Computed values

We ran r²SCAN on Ag2PbBiF8 in P-1 and found that its net magnetization is 0.063 T and its P(EF) is -100 %.
When EuCu2Ge2 in I4/mmm is calculated with r²SCAN, the net magnetization is 0.00 Bohr magnetons per atom.